Simulation summary

r²SCAN gives CaPd3Ge (space group P4mm) a real part of the dielectric function at 633 nm of -5.7 and an imaginary part of the dielectric function at 633 nm of 21.